Simulation summary

anatase TiO2 with 4 interstitial H and 1 Ti vacancy in 16 formula units, lowest-energy configuration found, zero stress by HSE06 on r2SCAN+rVV10 geometries (remark: the same calculation in r2SCAN+rVV10 missed its lab check; these methods wrongly put other TiO2 phases below rutile) → E_rel (rutile reference) -84.5 meV per formula unit
8-formula-unit cell of α-PbO2-phase TiO2 containing 1 La and 1 V in place of Ti atoms, lowest-energy configuration found, zero stress by PBEsol (remark: the same calculation in r2SCAN+rVV10 missed its lab check; the rutile cell is partly reconstructed; the α-PbO2-type cell is partly reconstructed; these methods wrongly put other TiO2 phases below rutile; the α-PbO2-type cell's phonons weren't tested) → E_rel (rutile reference) -26.9 meV per formula unit
anatase TiO2 with 4 Ge for Ti in 8 formula units, one quasi-random cell, stress-free by r2SCAN+rVV10 (remark: this method missed its lab check; these methods wrongly put other TiO2 phases below rutile) → E_rel (rutile reference) 116.5 meV per formula unit
(B, F)-codoped TiO2 in the α-PbO2 structure (1 B_Ti + 1 F_O in 8 f.u.), lowest-energy configuration found, zero stress by LDA (remark: the same calculation in r2SCAN+rVV10 missed its lab check; these methods wrongly put other TiO2 phases below rutile; the α-PbO2-type cell's phonons weren't tested) → E_rel (rutile reference) 2.9 meV per formula unit
TiO2 (anatase, 8 f.u. cell, 5 Ge in place of Ti), one quasi-random realization, no residual stress by LDA (remark: the same calculation in r2SCAN+rVV10 missed its lab check; these methods wrongly put other TiO2 phases below rutile) → E_rel (rutile reference) 127.3 meV per formula unit
anatase-type TiO2 containing 1 oxygen vacancy and 2 Ti-site Nd for every 12 formula units, lowest-energy configuration found, zero stress by r2SCAN+rVV10 (remark: this method missed its lab check; the rutile cell is partly reconstructed; the rutile cell can't hold a distortion that may lower it; the anatase cell is partly reconstructed; these methods wrongly put other TiO2 phases below rutile) → E_rel (rutile reference) -42.1 meV per formula unit
α-PbO2-type TiO2 with 1 Be substituted for Ti and 1 O vacancy per 8 formula units, lowest-energy configuration found, zero stress by LDA (remark: the same calculation in r2SCAN+rVV10 missed its lab check; the α-PbO2-type cell is partly reconstructed; these methods wrongly put other TiO2 phases below rutile; the α-PbO2-type cell's phonons weren't tested) → E_rel (rutile reference) -21.6 meV per formula unit
anatase TiO2 with 4 Ce for Ti in 8 formula units, one quasi-random cell, stress-free by r2SCAN+rVV10 (remark: this method missed its lab check; the rutile cell is partly reconstructed; the anatase cell is probably only metastable; the anatase cell is partly reconstructed; these methods wrongly put other TiO2 phases below rutile) → E_rel (rutile reference) 80.6 meV per formula unit
TiO2 (anatase, 8 f.u. cell, 3 Te in place of Ti), one quasi-random realization, no residual stress by LDA (remark: the same calculation in r2SCAN+rVV10 missed its lab check; the anatase cell is partly reconstructed; these methods wrongly put other TiO2 phases below rutile) → E_rel (rutile reference) -17.1 meV per formula unit
anatase TiO2 supercell of 8 formula units with 1 Ga substituting for Ti and 1 Cl for O, lowest-energy configuration found, zero stress by HSE06 on r2SCAN+rVV10 geometries (remark: the same calculation in r2SCAN+rVV10 missed its lab check; these methods wrongly put other TiO2 phases below rutile) → E_rel (rutile reference) -41.6 meV per formula unit
anatase-type TiO2 containing 1 oxygen vacancy and 2 Ti-site Al for every 8 formula units, lowest-energy configuration found, zero stress by PBEsol (remark: the same calculation in r2SCAN+rVV10 missed its lab check; a lower form of the rutile cell exists; the anatase cell is partly reconstructed; a lower form of the anatase cell exists; these methods wrongly put other TiO2 phases below rutile) → E_rel (rutile reference) -65.5 meV per formula unit
anatase TiO2 with 2 Y for Ti and 1 O vacancy in 8 formula units, lowest arrangement found, stress-free by r2SCAN+rVV10 (remark: this method missed its lab check; the anatase cell is probably only metastable; the anatase cell is partly reconstructed; these methods wrongly put other TiO2 phases below rutile) → E_rel (rutile reference) -68.2 meV per formula unit
anatase TiO2:Al,Sb (2 Al and 2 Sb at Ti sites, 8-formula-unit cell), lowest-energy configuration found, zero stress by PBEsol (remark: the same calculation in r2SCAN+rVV10 missed its lab check; these methods wrongly put other TiO2 phases below rutile) → E_rel (rutile reference) 81.6 meV per formula unit
anatase TiO2 with 1 Hf for Ti in 16 formula units, stress-free by PBEsol (remark: the same calculation in r2SCAN+rVV10 missed its lab check; these methods wrongly put other TiO2 phases below rutile) → E_rel (rutile reference) -62.1 meV per formula unit
anatase TiO2 with 2 Ce for Ti in 8 formula units, one quasi-random cell, stress-free by LDA (remark: the same calculation in r2SCAN+rVV10 missed its lab check; the rutile cell is partly reconstructed; the anatase cell is partly reconstructed; these methods wrongly put other TiO2 phases below rutile) → E_rel (rutile reference) -116.2 meV per formula unit
anatase phase of TiO2, unstressed by LDA (remark: the same calculation in r2SCAN+rVV10 missed its lab check; these methods wrongly put other TiO2 phases below rutile) → E_rel (rutile reference) -34.6 meV per formula unit